[HSE06] beta-gallium(III) oxide, Ni(Ga), octahedral Ga site, charge -1, 2 unpaired electrons: distance from Ni to O (the nearest O) = 2.01 Å, stretching force constant between Ni and O (the nearest O) = 4.7 eV/Å², distance from Ni to O (the 2nd to 3rd nearest O) = 2.04 Å, stretching force constant between Ni and O (the 2nd to 3rd nearest O) = 4.1 eV/Å², distance from Ni to O (the 4th nearest O) = 2.07 Å, stretching force constant between Ni and O (the 4th nearest O) = 3.0 eV/Å²
[r2SCAN] B1 magnesia, Ni(Mg), q = +2: distance from Ni to O (the 6 nearest O) = 1.93 Å, stretching force constant between Ni and O (the 6 nearest O) = 5.7 eV/Å²
[HSE06] alpha-aluminum oxide (#167), Niᵢ, charge state +2, 2 unpaired electrons: distance from Ni to O (the 6 nearest O) = 1.97 Å, stretching force constant between Ni and O (the 6 nearest O) = 8.2 eV/Å², distance from Ni to Al (the 2 nearest Al) = 2.24 Å, stretching force constant between Ni and Al (the 2 nearest Al) = 9.6 eV/Å²